First-principles data

When a surface In atom (bonded to 3 P, and to Cl of the adsorbate; 0.3 Å below the adsorbate-free surface's top heavy atom) beside the adsorbed product of the step TiCl4 → TiCl3* + Cl* on bare InP(110) (coverage 0.68 per nm²) is calculated with r2SCAN ΔSCF on r2SCAN+rVV10 geometries (remark: its lab check passed, but had no case like this; its calibration, in a metal, may not carry over; the product may have lower forms), the EB(In 3d5/2) (adsorbate-free surface E_vac = 0, calibrated to one experimental line) is 449.29 eV.
When a surface In atom (bonded to 5 O, and to Cl of the adsorbate; 1.1 Å below the adsorbate-free surface's top heavy atom; one of 3 alike) beside reacted ZrCl4 (split into Cl3Zr (on In and O) and Cl (on In)) on bixbyite In2O3 exposing an adsorbate-free (111) plane (coverage 0.56 × 10¹⁴ cm⁻²) is calculated with HSE06 ΔSCF on r2SCAN+rVV10 geometries (remark: its lab check passed, but had no case like this; its calibration, in a metal, may not carry over; other products may be lower), the EB(In 3d5/2) (adsorbate-free surface E_vac = 0, calibrated to one experimental line) is 449.85 eV.
We ran r2SCAN ΔSCF on r2SCAN+rVV10 geometries on an In atom (bonded to 3 Cl, and to 2 O of the surface) of intact adsorbed InCl3 on amorphous HfO2 surface with OH at an areal density of 6.7 nm⁻² (coverage 0.84 × 10¹⁴ cm⁻²) (remark: its lab check passed, but had no case like this; one small patch, and a learned potential made the glass; its calibration, in a metal, may not carry over) and found that its EB(In 3d5/2) (adsorbate-free surface E_vac = 0, calibrated to one experimental line) is 450.15 eV.